* cubic silver [Fm3̄m, no. 225], free-standing 1.55 nm diameter [100] nanowire, 45 atoms per repeat: PBEsol on rescaled r²SCAN geometries (remark: not checked against measurements) formation energy per atom relative to the parent bulk crystal at 0 K 0.329 eV per atom, energy relative to bulk, normalised to the nominal surface area (T = 0 K) 1.21 J/m2
* gaseous RuOCl, name: chlorooxoruthenium: ωB97M-V//ωB97X-D3(BJ) (remark: a ground state's spin is unsure) energy change of the anion on relaxation from the neutral geometry -0.39 eV
* Be at an W site in a-W₂N, mean over sites: r²SCAN (remark: not checked against measurements; a learned potential made the glass) E_sub with μ_Be and μ_W set to the bulk elements -0.12 eV
* pair of neutral Sr and Te atoms in vacuum, lowest electronic state found, relative to the separate atoms: scalar-relativistic Hartree-Fock (remark: not checked against measurements) E_int at R = 0.7 Å 1006.7 eV, E_int at R = 0.8 Å 610.9 eV, E_int at R = 0.9 Å 386.3 eV, E_int at R = 1 Å 255.9 eV, E_int at R = 1.1 Å 175.6 eV, E_int at R = 1.2 Å 122.8 eV
* cubic yttrium oxide [Ia3̄, no. 206], vacancy on the O sublattice, net spin 1 μB at charge +1 and 0 μB at charge 0: DD-r²SCAN (remark: such values missed their lab check) reorganisation energy λ for q = +1, starting at the q = 0 equilibrium geometry 0.81 eV, Huang–Rhys factor S for relaxation in charge state +1 from the geometry of charge state 0 17, effective harmonic phonon energy of the q = +1 potential energy curve in the +1/0 configuration coordinate diagram 38 meV, reorganisation energy λ for q = 0, starting at the q = +1 equilibrium geometry 0.79 eV, Huang–Rhys factor S for relaxation in charge state 0 from the geometry of charge state +1 17, effective harmonic phonon energy of the q = 0 potential energy curve in the +1/0 configuration coordinate diagram 38 meV
* gas-phase ion-pair formation e⁻ + Zn(CH2Ph)Cl → ZnCl⁻ + CH2Ph⁺ + e⁻: PBE0-D3(BJ)//ωB97X-D3(BJ) (remark: not checked against measurements) thermochemical onset at 0 K 7.73 eV
* amorphous phase of In-Ga-Zn-O with 5:1:3 cation stoichiometry, In atom (with a share of the trapped electrons; neighbours O at 2.22, 2.22, 2.24 and 2.24 Å; nearest metal In at 2.75 Å; 3.97 Å from the defect) at interstitial H (charge -1; as a hydroxyl; nearest metals Zn at 2.6 Å, In at 2.6 Å, Zn at 3.0 Å, In at 3.0 Å and In at 3.2 Å): r²SCAN ΔSCF (remark: not checked against measurements; a learned potential made the glass; it may ionize in a larger cell; metals trap two of the electrons, and in HSE06 such forms are almost never as stable as charge +1; includes a lasting rearrangement of the glass; without the cell's charged background, about 0.2 eV higher per unit of positive charge) In 3d core-level binding energy shift relative to the In average in the defect-free film -0.33 eV
* gaseous hydridodimethylaluminium (AlHMe2), Al atom (bonded to H and 2 C), isolated molecule: PBEsol ΔSCF on r²SCAN+rVV10 geometries (remark: its lab check passed, but lacked some of these elements) Al 2p3/2 chemical shift referenced to the aluminum atom bonded to 3 Cl in the free AlCl₃ molecule -2.63 eV
* w-Al₀.₆₇Sc₀.₃₃N(0001) capacitor (Rh(111) electrodes, shorted, V = 0), 8 cation planes thick, ordered alloy with zigzag chains of the rarer cation, fcc Rh strained to fit the film, abrupt single-domain model: RPBE on r²SCAN+rVV10 geometries (remark: the same calculation in HSE06 missed its lab check) φ_Bn at the interface where P points from the electrode into the film 1.56 eV, φ_Bn at the interface where P points from the film into the electrode 1.63 eV, Schottky barrier for holes Φ_Bp (P away from the contact) 1.40 eV, hole Schottky barrier height with polarization pointing toward the interface 1.32 eV
* amorphous In-Zn-O with In:Zn = 5:1, O atom (bonded to 4 In at 2.11 to 2.26 Å), defect-free, quenched sample 2: HSE06 on r²SCAN geometries (remark: such values missed their lab check; a learned potential made the glass; the sign means little, as η is near 1) C_Q (e²qQ/h) of ¹⁷O -2.45 MHz
* yttrium-doped wurtzite Al₀.₈₃Sc₀.₁₇N (2.08% of cation sites), stress-free, one quasi-random Al39Sc8YN48 cell, uniform polarization reversal through the layered hexagonal structure: r²SCAN+rVV10 (remark: not checked against measurements) ferroelectric switching barrier 151.8 meV per formula unit, energy difference between the reversed and initial states at fixed dopant positions 1.5 meV per formula unit
* hydroxylated α-Al₂O₃(0001) surface with 15.3 bridging OH groups per nm², band of the O-H stretch of OH bonded to two Al (5 modes per cell) at the reacting site after the step O-H* + HfI4 → O-HfI3* + HI, 1.4 nm² cell: PBEsol (remark: not checked against measurements; the product may have lower forms; rough, from few k-points) I_IR per cell (in-plane, x + y) 720 km/mol
* gas-phase dissociative ionization e⁻ + HfCpCl2 → HfCpCl⁺ + Cl + 2 e⁻: B2GP-PLYP-D3(BJ)//ωB97X-D3(BJ) (remark: not checked against measurements) thermochemical onset at 0 K 11.75 eV
* reaction MoHCp(CO)2* → MoHCp(CO)* + CO* on Mo(110): rev-vdW-DF2 breaking Mo-C bond distance at the TS 2.60 angstrom, absolute value of the transition-state imaginary frequency, frozen slab 115 cm⁻¹, net Bader charge of the adsorbate at the transition state -2.07 e, ΔZPE‡ (forward) -0.03 eV
* pseudomorphic Al0.25Ga0.75As on GaAs(001), mean line of the regular Al atoms inside the Al0.25Ga0.75As in a stack: HSE06 ΔSCF (remark: one small model of the interface; the alloy is an ordered stand-in) Al 2p binding energy relative to the GaAs VBM, calibrated to one measured peak 73.13 eV
* (benzene)(1,3-cyclohexadiene)ruthenium adsorbed on Si(100)-(2×1), with one H on each dimer atom, coverage 0.85 per nm², intact: r²SCAN+rVV10 nearest nonbonded approach of adsorbate Ru to surface H 3.29 angstrom, largest change in d(Ru–C) from the free to the adsorbed molecule 0.033 angstrom, largest C-C bond length change, adsorbed minus free molecule -0.013 angstrom
* Ru growth on Ru(0001) by thermal ALD, half-cycle A: Ru(tmm)(CO)₃, half-cycle B: NH₃, doses: 10 Pa for 2 s then 100 Pa for 10 s, with 5 s purges, tmm: trimethylenemethane: a mean-field microkinetic model on r²SCAN+rVV10//rev-vdW-DF2 (worse than guessing on published processes) (remark: this model missed its lab check; the model has no sink for the precursor's carbon, so any that stays limits growth; no growth of Ru, with solid C favoured; that may be false, as this functional puts deposition too far uphill) net growth per cycle (GPC) of Ru at 200 °C 0.00 atoms/nm²
* interstitial oxygen in amorphous InGaZnO₄, at a site where it rests at charge 0 as a peroxide ion, with O bonded to Ga at 1.95 Å, Ga at 2.16 Å, and O bonded to Zn at 1.99 Å, Ga at 2.03 Å, Fermi level at the conduction band minimum, against ½O2: DD-PBE0 (remark: a learned potential made the glass; not checked against measurements, and a related check on crystals missed; a single hole may be bound too weakly; one site in one model; includes a lasting rearrangement of the glass) E_form, charge state -1 0.25 eV
* extra Ba atom in OSG (SiCOH) in which one quarter of the bridges are CH₂, charge 0, mean over cells' lowest sites: r²SCAN (remark: not checked against measurements; the glass is a bond-switching model) dissolution energy relative to bulk Ba -0.31 eV, formation energy with μ_Ba set to the energy of an isolated Ba atom -2.33 eV
* W(CO)6 adsorbed on bare α-quartz SiO2(0001), closed by siloxane bridges, coverage 0.70 per nm², intact: RPBE-D3//r²SCAN+rVV10 (remark: not checked against measurements) ΔE_ads (negative means binding) -0.39 eV
* ZrCl₄ on the bare GaN(101̄0) surface, coverage 1.01 per nm², intact: r²SCAN+rVV10 shortest bond length between an Cl atom of the adsorbate and an Ga atom of the surface 2.33 angstrom, shortest bond length between an Zr atom of the adsorbate and an N atom of the surface 2.10 angstrom, largest change in d(Zr–Cl) from the free to the adsorbed molecule 0.358 angstrom
* Cu(111) (clean) vs. a-SiO₂ (4.1 OH nm⁻²), initial uptake of (diisopropylamino)silane after the inhibitor butanethiol (100 Pa; a full layer wherever it stays), precursor at 10 Pa: transition-state theory on r²SCAN+rVV10 (no better than guessing on published processes) (remark: this method missed its lab check on sticking probabilities; first steps on ideal surfaces, not a film's selectivity; one patch of a glass that a learned potential made; the reference surface relaxed to a lower form; the slab has a lower form; this approach missed its lab check on selectivity; uptake on Cu(111) is rough) orders of magnitude by which uptake on Cu(111) is faster than on SiO₂ at 150 °C -44.7, orders of magnitude by which uptake on Cu(111) is faster than on SiO₂ at 250 °C -36.8
* atomic oxygen on the aluminum-terminated (100) facet of NiAl in the CsCl structure (one adatom per cell), 131 Å² surface cell: LAK + Boltzmann transport (remark: the same calculation in r2SCAN missed its lab check on pure metals) surface diffuseness 1 − p (0 = fully specular) 0.251, (ρ − ρ_bulk)·d per surface of a thick film 2.83 μΩ cm nm, defect cross-section for diffuse scattering 30.1 Å², defect-induced increase in the resistivity-thickness product, scaled to a defect density of 1 nm⁻² 3.40 μΩ cm nm
* gaseous RhClBr2⁻, quartet, anion of: dibromochlororhodium: ωB97X-D3(BJ) (remark: a ground state's spin is unsure) harmonic frequency 1 of 6 (lowest to highest) 51 cm⁻¹, harmonic frequency 2 of 6 (lowest to highest) 65 cm⁻¹, harmonic frequency 3 of 6 (lowest to highest) 70 cm⁻¹, harmonic frequency 4 of 6 (lowest to highest) 205 cm⁻¹, harmonic frequency 5 of 6 (lowest to highest) 243 cm⁻¹, harmonic frequency 6 of 6 (lowest to highest) 317 cm⁻¹
* gas-phase dissociative electron attachment e⁻ + BMeCl → BCl + CH3⁻: PBE0-D3(BJ)//ωB97X-D3(BJ) (remark: not checked against measurements) thermochemical onset at 0 K 3.11 eV
* gaseous N2O⁻, doublet, anion of: nitrous oxide: ωB97X-D3(BJ) (remark: the ion is at best metastable) algebraically smallest Hirshfeld charge of an individual nitrogen atom -0.40 e, maximum Hirshfeld partial charge among the N atoms -0.12 e, Hirshfeld charge of the oxygen atom -0.48 e, lowest spin population on an individual nitrogen atom from Hirshfeld analysis 0.31, highest Hirshfeld spin population among the nitrogen atoms 0.52, Hirshfeld ρ_s(O) 0.17
* non-crystalline GeS₂, reaction Ge-S + H2O → Ge-OH + H-S of one molecule with one Ge-S bond, lowest found in a search over such bonds: PBE0-D3(BJ) on r²SCAN+rVV10 geometries (remark: the same calculation in r2SCAN+rVV10 missed its lab check on reaction energies; a learned potential made the glass; the attacked bond doesn't fully break) ΔE_rxn (vs. free molecule + empty glass, negative = favourable) -0.77 eV
* gas-phase reaction NbCl5(PMe3) → NbCl5 + PMe3: a collision-limit estimate on PBE0-D3(BJ) (remark: not checked against measurements) upper bound on log10(k∞/s⁻¹) at 200 °C 3.4, upper bound on log10(k∞/s⁻¹) at 300 °C 5.9, upper bound on log10(k∞/s⁻¹) at 400 °C 7.7
* bare CoSi2(111), ending in a Si-Co-Si trilayer, C atom (bonded to 3 H and N; one of 4 alike) of intact adsorbed SiMe2(NMe2)2, coverage 0.91 per nm²: RPBE ΔSCF on r²SCAN+rVV10 geometries (remark: not checked against measurements; the hole is probably overscreened in this small cell) C 1s core-electron binding energy shift (ΔCEBE) from C attached to 3 H and one N in an isolated SiMe2(NMe2)2 molecule after adding the work function of the surface without adsorbate -0.06 eV
* gaseous Ru(CO)3(thf), name: tricarbonyl(tetrahydrofuran)ruthenium: binary-encounter-Bethe (BEB) theory on Hartree-Fock orbitals with an ωB97M-V threshold (remark: not checked against measurements; Hartree-Fock's electronic state may differ from DFT's) electron-impact total ionization cross section (TICS) at 8 eV 0.130 Å², electron-impact total ionization cross section (TICS) at 10 eV 0.794 Å², electron-impact total ionization cross section (TICS) at 12 eV 1.74 Å², electron-impact total ionization cross section (TICS) at 15 eV 3.27 Å², electron-impact total ionization cross section (TICS) at 20 eV 7.28 Å², electron-impact total ionization cross section (TICS) at 30 eV 14.8 Å²
* AlH₂I on Al/Sc-terminated Al₃Sc(111): optB88-vdW//rev-vdW-DF2 (remark: the same calculation in rev-vdW-DF2 missed its lab check on binding energies; some starts fell apart, so it may be short-lived) adsorption Gibbs free energy ΔG_ads(T, p) at T = 200 °C and p = 10 Pa, harmonic approximation -0.61 eV, adsorption Gibbs free energy ΔG_ads(T, p) at T = 300 °C and p = 10 Pa, harmonic approximation -0.35 eV, adsorption Gibbs free energy ΔG_ads(T, p) at T = 400 °C and p = 10 Pa, harmonic approximation -0.10 eV
* slab model of the antipolar orthorhombic Pbca HfO₂ (100) surface (free-standing, 6 cation layers), indexed on a 10.0 × 5.2 × 5.0 Å cell, with 1 × (3 O replaced by 2 N) on each face per 26 Å² cell: r²SCAN+rVV10 (remark: not checked against measurements) mean interplanar spacing of cation planes 1 and 2 over both film surfaces, indexed from each surface inwards 2.285 angstrom, mean interplanar spacing of cation planes 2 and 3 over both film surfaces, indexed from each surface inwards 2.670 angstrom, mean interplanar spacing of cation planes 3 and 4 over both film surfaces, indexed from each surface inwards 2.310 angstrom